{"formula": "C₂HCl₅", "sg": "Pnma", "xc": "SCAN0", "calculated direct band gap [eV]": 7.177}
{"formula": "Cd₂Zn₂S₃Te", "sg": "R3m", "xc": "HSE06 hybrid DFT", "calculated direct band gap [eV]": 0.529}
{"formula": "Si₅GeP₈", "sg": "Cc", "xc": "HSE06 hybrid DFT", "calculated direct band gap [eV]": 1.193}
{"formula": "BaSrGeAs₂", "sg": "P2₁", "xc": "SCAN+rVV10", "calculated direct band gap [eV]": 0.991}